Simulation summary

rev-vdW-DF2//r2SCAN+rVV10 predicts that the reaction HF(g) → HF(surface, split or whole) on (101) face of low cristobalite (SiO₂), initially with 4.9 surface F atoms/nm², following HF uptake of 4.9 molecules/nm² (1.63 nm² cell) (remark: not checked against measurements; a rebuilt layer, which a real surface needn't reach) has a mean energy change of the reaction on going from zero to this coverage of -0.53 eV and a mean reaction energy between 3.7 nm⁻² and this coverage of -0.60 eV. HSE06 on r2SCAN geometries gives an O atom (bonded to 1 Ga and 2 Zn; 3.81 Å from the defect) at interstitial H (charge +1; as a hydroxyl; nearest metals Ga at 2.5 Å, In at 2.7 Å, In at 2.7 Å, In at 2.8 Å and Zn at 3.1 Å) in amorphous InGaZnO4 of low density (5.53 g/cm³) (remark: such values missed their lab check; a learned potential made the glass) an oxygen-17 quadrupolar coupling C_Q of 5.67 MHz.